DFT results

[PET-OMAD-S (machine-learned potential)] Nb6MoPd (Pmmm): V/N = 16.9 Å³/atom
[DFT-PBEsol] Ag₂SmLiP₂ (P3̄m1): total magnetic moment per atom = 0.88 μB/atom
[r2SCAN+D3(BJ)] C₄H₆N₁₀ (P2₁/c): calculated direct gap E_g,dir = 1.631 eV
[DFT-HSE06] CrWSi₄C₆ (P3m1): total magnetic moment per atom = 0.18 μB/atom
[DFT-PBEsol] In₅RuU (P4/mmm) (remark: not the ground state): V/N = 22.2 Å³/atom
[DFT-PBEsol] ZrHf₅O₃ (R3) (remark: without LO-TO splitting): highest Γ-point phonon frequency = 418 cm-1
[r2SCAN+D3(BJ)] TaSe₂ (R3̄m): elastic stiffness constant C33 = 50.59 GPa, elastic stiffness constant C44 = 10.80 GPa, VRH Poisson's ratio = 0.237
[r2SCAN+SOC] CoW₄Nb₅ (P4/mmm), biaxially strained by +1.5% in the (100) plane (remark: not the ground state; doubtful): density of states within about 0.2 eV of the Fermi energy = 0.705 states/eV per atom
[BLYP] Cu₄Ag₃ (I4/mmm), biaxially strained by -1% in the (001) plane: calculated energy band gap = 0.00 eV
[HLE17] YBr₃ (Pmmn): electron effective mass m* = 1.30 m_e
[HSE12s] GaNi₆Ti (P4/mmm), shear strain of +5.4% between the [100] and [001] directions: density of states within about 0.2 eV of the Fermi energy = 0.438 states/eV per atom, total energy per atom referenced to zero strain = 12.68 meV per atom, τ_shear = 6.827 GPa
[DFT (LDA)] CuAg5 (Cmmm), -1.5% biaxial strain in the (001) plane (remark: doubtful: the k-mesh, or the interpolation on it, may be too coarse): density of states within about 0.2 eV of the Fermi energy = 0.280 states/eV per atom
[DFT-PBEsol] Sc₃As₂Se (P6₃/mmc), uniaxially strained by +3% along [0001]: V/N = 20.2 Å³/atom
[DFT-PBEsol] LiCa2AgCl6 (R3), +1% biaxial strain in the (0001) plane: calculated energy band gap = 3.60 eV
[HSE06+BSE] tetragonal LaVO4 (I41/amd), -1% uniaxial strain along [100] (remark: doubtful): exciton binding energy (lowest direct state) = 1.045 eV, energy of the first bright exciton = 3.965 eV, 589 nm refractive index with excitonic contributions included = 2.116
[PET-MAD-S 1.6 (machine-learned potential)] Mo₃NbHf₂ (R3̄m) (remark: without LO-TO splitting): highest Γ-point phonon frequency = 286 cm-1